rock-salt NdTe(100) on a hexagonal MoS2(0001) substrate / r²SCAN+rVV10 / shortest interatomic distance across the interface: 2.82 Å / interface dipole potential: -1.85 eV
hexagonal ScB2(0001) on a hexagonal SrTa4O11(10-12) substrate / r²SCAN+rVV10 / shortest interatomic distance across the interface: 2.08 Å
Fm-3m Ag(111) on P-3m1 Sm2O2S(0001) / r²SCAN+rVV10 / shortest interatomic distance across the interface: 2.49 Å / interface dipole potential: 0.999 eV
B2 PrMg(100) on a cubic PbSe(100) substrate / r²SCAN+rVV10 / shortest interatomic distance across the interface: 2.87 Å / interface dipole potential: -1.43 eV
fcc Au(100) on a β-YSF(10-10) substrate / r²SCAN+rVV10 / shortest interatomic distance across the interface: 2.46 Å / interface dipole potential: 0.381 eV
rock-salt NdS(100) on an orthorhombic BaZnOS(010) substrate / r²SCAN+rVV10 / shortest interatomic distance across the interface: 2.92 Å / interface dipole potential: -0.444 eV
C15 MgCu2(111) on a tetragonal Ca3BN3(110) substrate / r²SCAN+rVV10 / shortest interatomic distance across the interface: 2.04 Å / interface dipole potential: 1.14 eV
tetragonal Ta2B(101) on an orthorhombic Ta5B6(010) substrate / r²SCAN+rVV10 / shortest interatomic distance across the interface: 1.75 Å
cubic RhSi(110) on a skutterudite CoSb3(110) substrate / r²SCAN+rVV10 / shortest interatomic distance across the interface: 2.22 Å
I4/mcm Mo5Si3(110) on Cmc21 BaMgF4(010) / r²SCAN+rVV10 / shortest interatomic distance across the interface: 2.17 Å / interface dipole potential: 1.26 eV
Pm-3m CoAl(111) on P63mc CdS(10-10), fit 2 / r²SCAN+rVV10 / shortest interatomic distance across the interface: 2.09 Å / interface dipole potential: -0.128 eV
tetragonal Y2Ge2O7(001) on a SiO2(001) [I-42d] substrate / r²SCAN+rVV10 / shortest interatomic distance across the interface: 1.59 Å
D03 LaMg3(100) on an orthorhombic KNbO3(100) substrate / r²SCAN+rVV10 / shortest interatomic distance across the interface: 2.16 Å / interface dipole potential: 1.08 eV
trigonal GeO2(10-10) on a tetragonal SrCu2O2(100) substrate / r²SCAN+rVV10 / shortest interatomic distance across the interface: 1.79 Å
fcc Cu(111) on a monoclinic In2Ge2O7(010) substrate / r²SCAN+rVV10 / shortest interatomic distance across the interface: 2.03 Å / interface dipole potential: -0.145 eV
P63/mmc Zr(0001) on R-3m Bi2Te2Se(0001) / r²SCAN+rVV10 / shortest interatomic distance across the interface: 2.80 Å / interface dipole potential: -0.0893 eV
cubic PrB6(111) on a rhombohedral Ti2O3(0001) substrate / r²SCAN+rVV10 / shortest interatomic distance across the interface: 2.35 Å
R-3m Ca2AsI(10-14) on Fd-3m Si(100), fit 2 / r²SCAN+rVV10 / shortest interatomic distance across the interface: 2.40 Å / interface dipole potential: -1.39 eV
Fm-3m Pt(100) on Fdd2 Ba3P4(010) / r²SCAN+rVV10 / shortest interatomic distance across the interface: 2.29 Å / interface dipole potential: 2.89 eV
δ-NbN(100) on a double perovskite Ca3WO6(010) substrate / r²SCAN+rVV10 / shortest interatomic distance across the interface: 1.95 Å / interface dipole potential: -0.0174 eV
hexagonal HfB2(0001) on an ilmenite-type CaSnO3(01-12) substrate, coincidence cell 2 / r²SCAN+rVV10 / shortest interatomic distance across the interface: 2.08 Å / interface dipole potential: 1.72 eV
tetragonal NbAs(101) on a rhombohedral B6P(01-12) substrate / r²SCAN+rVV10 / shortest interatomic distance across the interface: 2.05 Å / interface dipole potential: 0.0375 eV
Fm-3m Au(111) on P-3m1 ThCu2P2(0001) / r²SCAN+rVV10 / shortest interatomic distance across the interface: 2.50 Å / interface dipole potential: 0.653 eV
rhombohedral TlBiS2(10-14) on a cubic Si(100) substrate / r²SCAN+rVV10 / shortest interatomic distance across the interface: 2.14 Å / interface dipole potential: -0.665 eV